| Formula | Symmetry | System | Theory | Static relative permittivity |
|---|---|---|---|---|
| AgGaSe2O8 | No. 12 | -1% (001) biaxial strain | r2SCAN+D3(BJ)-ATM | 8.5 |
| ordered AlP0.75As0.25 | No. 156 | - | PBEsol | 10.9 |
| Th2N2BrCl | No. 99 | - | r²SCAN | 22.0 |
| MgZn4Se3Te2 | No. 8 | -1% (001) biaxial strain | r²SCAN | 9.3 |